First-principles data

r2SCAN meta-GGA gives the point defect Ir_Zn in ordered Mg0.125Zn0.875Se in F-43m, No. 216 (an ordered alloy, on the 4b site with 4 Se neighbours at a mean 2.47 Å) a Bader charge of the Ir atom in charge state +2 of 0.31 e, a Bader charge of the Ir atom in charge state +1 of 0.29 e, a Bader charge of the Ir atom in charge state 0 of 0.26 e and a Bader charge of the Ir atom in charge state -1 of 0.04 e.